{"compound": "wurtzite AlN", "system": "pair made of interstitial nitrogen and a substitutional gallium impurity at the aluminum site, charge +2, spin 1/2, about C1 symmetry, nucleus: N with 1 N at 1.18 Å and 1 Al at 1.94 Å, part of the defect and with the most spin", "method": "HSE", "isotropic ¹⁴N hyperfine coupling a [MHz]": 20.0, "axial ¹⁴N hyperfine coupling b (A∥ = a + 2b) [MHz]": 32.6, "quadrupole coupling eQVzz/h of ¹⁴N [MHz]": 5.12, "field-gradient asymmetry η": 0.04, "net spin on the atom (in its Voronoi cell) [electrons]": 0.571, "net s spin on the atom (in its PAW sphere) [electrons]": 0.013}
{"compound": "solid Cu2(C9H19N2O)2 (C9H19N2O has SMILES CCOC(=NC(C)C)[N-]C(C)C)", "system": "P21/c molecular crystal with 2 formula units in the primitive unit cell", "method": "PBE0-D4//rev-vdW-DF2", "remark": "the same calculation in rev-vdW-DF2 missed its lab check on differences between like compounds; melting and decomposition are ignored; this method overstates metal-organics' vapor pressures, on average over tenfold; a very soft mode may overstate the entropy and pressure", "log10 of the vapor pressure in Pa (25 °C)": -2.3, "log10 of the vapor pressure in Pa (100 °C)": 2.3}
{"compound": "CoSi2", "space_group": "Fm-3m", "system": "interstitial H, another low site, H next to 2 Si and 2 Co, 1.33 Å from the nearest ideal Si site", "method": "r²SCAN", "Bader charge of H [e]": -0.63, "Bader volume of H [Å³]": 4.4}
{"compound": "beta-Si₃N₄", "space_group": "P6₃/m, no. 176", "system": "substitutional carbon impurity at the silicon site, total magnetic moment 1 μB for q = +1 and 0 μB for q = 0", "method": "HSE", "transition level above valence band (+1/0) [eV]": 0.45, "transition level below conduction band (+1/0) [eV]": 5.32}
{"compound": "wurtzite AlN(0001) capacitor with Ru(0001) electrodes under short-circuit boundary conditions", "system": "8 cation planes thick, hcp Ru strained to fit the film, abrupt single-domain model, with 1/3 H added for each outermost cation at its top interface, polarized away from the top interface", "method": "RPBE on r2SCAN+rVV10 geometries", "remark": "not checked against measurements; sensitive to the k-mesh", "out-of-plane electric field in the film (negative if it opposes the polarization) [MV/cm]": 0.8}
{"compound": "step in which adsorbed C₂H₄ and adsorbed O react to give adsorbed CH₂CH and adsorbed OH on Rh(100)", "method": "rev-vdW-DF2", "remark": "this method missed its lab check", "activation barrier from the separately adsorbed reactants [eV]": 1.07}
{"compound": "a (001) superlattice of anatase TiO2 and GeO2", "system": "2 and 1 cation planes in turn, stress-free, space group C2/c, the ideal anatase cell's axes a ≤ b", "method": "r2SCAN+rVV10", "remark": "not checked against measurements", "lattice constant a [Å]": 3.719, "lattice constant b [Å]": 3.719, "lattice constant c [Å]": 9.609, "volume per formula unit [Å³]": 33.22, "largest deviation of a cell angle from 90° [degrees]": 0.4}
{"compound": "atomic H on the Si/Ti-terminated C54-TiSi2(131) surface", "system": "axes a < b < c, the most weakly bound atom of an adsorbed layer of 9.5 H atoms/nm² (7 per cell), with the others left on the surface, most stable site", "method": "rev-vdW-DF2", "height of H above the clean surface's top atoms [Å]": 1.00, "distance from H to the nearest Si [Å]": 1.63, "distance from H to the nearest Ti [Å]": 2.00, "distance from H to the nearest other H of the layer [Å]": 2.35, "Bader charge of H [e]": -0.58}
{"compound": "a free-standing (101) film of 8 cation layers cut from polar orthorhombic (Pca21) Hf0.5Zr0.5O2", "system": "polar axis c, Hf and Zr in alternate planes, with 3 × (O added as a peroxide) on each face per 37 Å² cell", "method": "one-shot HSE06 on r2SCAN+rVV10 orbitals and geometries", "remark": "not checked against measurements; the k-mesh can miss a band edge", "electron affinity (from the bulk band edge, polarization's positive face) [eV]": 2.22, "electron affinity (from the bulk band edge, polarization's negative face) [eV]": 4.13}
{"compound": "amorphous In₂O₃", "system": "O atom (bonded to 3 In; 2.75 Å from the defect) at an O vacancy holding two H (charge +2; as one H on metal and a hydroxyl; the missing O was bonded to 4 In; nearest metals In at 2.1 Å, In at 2.1 Å, In at 2.4 Å, In at 2.6 Å and In at 3.5 Å)", "method": "r²SCAN", "remark": "not checked against measurements; a learned potential made the glass; without the cell's charged background, about 0.2 eV higher per unit of positive charge; with the core hole its sign may differ", "initial-state O 1s binding-energy shift (relative to its element's mean in the defect-free film) [eV]": -0.23, "initial-state O 1s binding-energy shift (relative to the same atom without the defect) [eV]": 0.20}
{"compound": "gallium and fluorine co-doped monoclinic Hf₀.₅Zr₀.₅O₂ (P21/c) with cation-site and anion-site dopant fractions of 3.12% and 1.56% respectively", "system": "fully relaxed, single Zr₁₆Hf₁₅GaO₆₃F SQS", "method": "LDA", "remark": "not checked against measurements", "theoretical band gap (counting any defect levels) [eV]": 3.7}
{"compound": "corundum (Al₂O₃)", "system": "substitutional niobium impurity at the aluminum site, charge +1, spin 1/2, about C1 symmetry, nucleus: O with 3 Al at 1.86 to 1.99 Å and 1 Nb at 2.01 Å, 2.01 Å from the atom with the most spin", "method": "r2SCAN on HSE06 geometries", "net spin on the atom (in its Voronoi cell) [electrons]": 0.063}
{"compound": "regular O atom (as a self-trapping site) near the interface of amorphous Al2O3 on amorphous InGa3Zn2O8", "system": "1.9 Å into the amorphous Al2O3 from interface 2, at a site bonded to 2 Al, Fermi level at the VBM of amorphous InGa3Zn2O8", "method": "r²SCAN", "remark": "one site in one model; not checked against measurements", "formation energy from the neutral site as built (charge 0) [eV]": 0.00}
{"compound": "amorphous In-Zn-O with In:Zn = 1:3", "system": "O atom (bonded to 1 In and 3 Zn at 2.01 to 2.10 Å), sample 6, generated by quenching, no defect introduced", "method": "r²SCAN", "remark": "such values missed their lab check; a learned potential made the glass; the sign means little, as η is near 1", "quadrupole coupling C_Q of ¹⁷O [MHz]": 2.23, "field-gradient asymmetry η": 0.91}
{"compound": "aqueous equilibrium [Ni(C10H12N2O8)(H2O)]²⁻ ⇌ [Ni(C10H12N2O8)(OH)]³⁻ + H⁺", "system": "ligand, in any protonation state: ethylenediaminetetraacetate", "method": "LC-ωPBE-D3(BJ)/SMD//B3LYP-D4 with no outer waters and a literature proton hydration energy", "remark": "the same calculation in ωB97M-V/SMD missed its lab check; the method's mean absolute error on like measurements is 4.1 log units; a species may have a lower form", "pKa at 25 °C": 20.2}
{"compound": "the gas-phase protolysis VCl4 + H2O2 → V(OOH)Cl3 + HCl", "method": "PW6B95-D3(BJ)//ωB97X-D3(BJ)", "remark": "the same calculation in ωB97M-V missed its lab check on activation energies", "activation enthalpy at 298 K (from separated reactants, doublet path) [kJ/mol]": 18.6}
{"compound": "a free-standing (001) film of 6 cation layers cut from monoclinic (P21/c) Hf0.5Zr0.5O2", "system": "Hf and Zr in alternate planes, 2×1 cell, bare, doped with 2 Dy for Hf and 1 O vacancy per 53 Å² cell, dopants in the second cation layer at the face with the lower vacuum level before doping", "method": "one-shot HSE06 on r2SCAN+rVV10 orbitals and geometries", "remark": "not checked against measurements", "solution energy (taking up bixbyite Dy2O3 and giving off monoclinic HfO2) [eV per Dy]": 0.456}
{"compound": "amorphous Ga-Zn-O with Ga:Zn = 2:1", "system": "Zn atom (bonded to 4 O; 3.39 Å from the defect) at an O vacancy holding two H (charge +2; as one H on metal and a hydroxyl; the missing O was bonded to 2 Ga and 1 Zn; nearest metals Zn at 1.7 Å, Ga at 1.8 Å, Ga at 3.1 Å, Ga at 3.3 Å and Ga at 3.3 Å)", "method": "HSE06 on r2SCAN geometries", "remark": "such values missed their lab check; a learned potential made the glass; includes a lasting rearrangement of the glass", "quadrupole coupling C_Q of ⁶⁷Zn [MHz]": 28.1}
{"compound": "SiH₃N(CH₃)₂(ads) → SiH₂N(CH₃)₂(ads) + H(ads) on MoSi₂(112) (tetragonal, Si termination, I precoverage 5.6 nm⁻²)", "system": "1.24 nm² surface supercell", "method": "r2SCAN+rVV10//rev-vdW-DF2", "remark": "the same calculation in rev-vdW-DF2 missed its lab check on clean surfaces' barriers; the surface itself rearranges; the layer rearranges into a higher form than its reference, and a lower one may exist; the search may have missed a lower arrangement of the layer; any barrier to entering the layer is left out", "energy of the transition state relative to the gas-phase reactant [eV]": 0.08}
{"compound": "Si dangling bond back-bonded to three Si atoms near the HfO₂/Si(001) interface", "system": "0.7 Å into the Si from interface 2, the lower (001) face of Si against HfO2, total charge 0, reaction: Si-H + H2O → Si-OH + H2", "method": "HSE", "remark": "one path at one site in one model; an end point may not be fully relaxed; the path dips below its end; not checked against measurements", "energy of the final state relative to the neutral passivated site alone and H2O in the gas [eV]": -1.20}
{"compound": "In-Ga-Zn oxide (amorphous, 1:2:1 metal atomic ratio)", "system": "O atom (bonded to 2 Ga and 1 Zn; to 2 Ga and 2 Zn without the defect; 1.80 Å from the defect) at an O vacancy holding two H (charge +2; as one H on metal and a hydroxyl; the missing O was bonded to 2 Ga and 1 Zn; nearest metals Ga at 1.6 Å, Zn at 2.7 Å, Ga at 2.8 Å, Ga at 2.8 Å and Ga at 3.1 Å)", "method": "r²SCAN", "remark": "not checked against measurements; a learned potential made the glass; without the cell's charged background, about 0.2 eV higher per unit of positive charge; with the core hole its sign may differ", "initial-state O 1s binding-energy shift (relative to its element's mean in the defect-free film) [eV]": 0.77, "initial-state O 1s binding-energy shift (relative to the same atom without the defect) [eV]": -0.03}
{"compound": "amorphous HfO₂/amorphous In₃GaZn₂O₈ heterostructure", "system": "added N atom (bonded to 1 H at 1.02 Å, 1 Zn at 1.96 Å and 2 Hf at 2.12 to 2.19 Å; at the interface) at an O vacancy with added NH (charge 0; 0.1 Å into the amorphous In3GaZn2O8 from the interface) in a stack", "method": "PBEsol ΔSCF on HSE06 geometries", "remark": "atoms' shifts narrowly missed their lab check; one small model of the interface; a lower structure may be missing", "core-level N 1s binding energy (on a scale that puts the mean O 1s line of the amorphous HfO2 at 531 eV, calibrated to one measured line of each element) [eV]": 397.36}
{"compound": "4H-SiC", "system": "pair made of interstitial carbon and a substitutional scandium impurity at the silicon site, 4H polytype, charge -2, spin 1/2, on the quasi-cubic site of Si, about Cs symmetry, nucleus: Sc with 5 C at 2.09 to 2.17 Å, part of the defect, 2.09 Å from the atom with the most spin", "method": "HSE", "remark": "not checked against measurements; the sign means little, as η is near 1", "quadrupole coupling eQVzz/h of ⁴⁵Sc [MHz]": 22.7, "field-gradient asymmetry η": 0.97}
{"compound": "F interface diffusion at the Ir(111) ∥ α-quartz SiO₂(0001) CSL interface (O-terminated)", "system": "coincidence-site match of 13:4 surface cells, θ = 13.9°, SiO₂ strain -0.4%, -0.4%", "method": "GGA-PBEsol", "remark": "the same calculation in r2SCAN missed its lab check; an idealized interface", "migration barrier of the pair of substitutional F and a vacancy on Ir sites (along [-101]) [eV]": 3.31, "migration barrier of the pair of substitutional F and a vacancy on Ir sites (along [1-21]) [eV]": 3.31}
{"compound": "W₂N", "space_group": "I4₁/amd, no. 141", "system": "free-standing (100) slab, 0.64 nm thick,, 3-layer slab", "method": "r²SCAN", "density of states at the Fermi level [states/(eV atom)]": 0.589}
{"compound": "beta-Ga₂O₃", "system": "pair made of a substitutional lithium impurity at the gallium site and a substitutional beryllium impurity at the gallium site, charge -2, spin 1/2, on the Ga site with 4 O at a mean 1.84 Å and the Ga site with 6 O at a mean 2.00 Å, about C1 symmetry, nucleus: Ga with 4 O at 1.82 to 1.86 Å, 3.57 Å from the atom with the most spin", "method": "HSE", "quadrupole coupling eQVzz/h of ⁶⁹Ga [MHz]": -20.4, "field-gradient asymmetry η": 0.39, "net spin on the atom (in its Voronoi cell) [electrons]": -0.001, "net p spin on the atom (in its PAW sphere) [electrons]": -0.001}
{"compound": "shorted thin-film capacitor of wurtzite-structured Al₀.₆₇Sc₀.₃₃N(0001) with Ti-terminated TiN(111) as top and bottom electrodes", "system": "8 cation planes thick, ordered alloy with zigzag chains of the rarer cation, rock-salt TiN strained to fit the film, single domain, with 1/3 F added for each outermost cation at its top interface, polarized toward the top interface", "method": "TASK on r2SCAN+rVV10 geometries", "remark": "not checked against measurements; the electrode is strained by up to 5.6%", "out-of-plane electric field in the film (negative if it opposes the polarization) [MV/cm]": 4.5}
{"compound": "wurtzite AlN with Mg on 12.5% of the cation sites and compensating vacancies on 4.17% of the N sites", "system": "stress-free, one quasi-random Al42Mg6N46 cell, lowest unconstrained path found for polarization reversal in 48 formula units", "method": "LDA", "remark": "not checked against measurements", "switching barrier [meV per formula unit]": 73.1}
{"compound": "In-Ga-Zn oxide (amorphous, 2:3:1 metal atomic ratio)", "system": "Zn atom (bonded to 4 O at 1.93 to 1.99 Å), sample 4, generated by quenching, no defect introduced", "method": "HSE06 on r2SCAN geometries", "remark": "such values missed their lab check; a learned potential made the glass", "quadrupole coupling C_Q of ⁶⁷Zn [MHz]": -14.2}
{"compound": "Ru(EtCp)2 adsorbed on bare Si0.5Ge0.5(100), with buckled dimers (p(2×2))", "system": "coverage 0.82 per nm², intact", "method": "rev-vdW-DF2//r2SCAN+rVV10", "remark": "the same calculation in r2SCAN+rVV10 missed its lab check; partly dissociated, with a bond stretched by over 18%; one random arrangement of the alloy", "adsorption energy (negative if bound) [eV]": -1.39}
{"compound": "CHCCH/HfN(100) with mixed Hf/N termination", "method": "optB88-vdW//rev-vdW-DF2", "remark": "the same calculation in rev-vdW-DF2 missed its lab check", "formation energy (against CH4(g) and H2(g)) [eV]": 3.62}
{"compound": "pre-reaction complex for the gas-phase abstraction reaction ScBr₃ + GeH₃ → ScBr₂ + GeH₃Br", "system": "S = 1/2", "method": "PW6B95-D3(BJ)//ωB97X-D3(BJ)", "remark": "not checked against measurements", "enthalpy at 298 K relative to the separated reactants [kJ/mol]": -57.2}